Computed values

Re7Os (P-6m2) / WC (remark: doubtful: it includes the strain energy of another functional's geometry) / ΔE_mix vs. P63/mmc Re and P63/mmc Os -31.20 meV/atom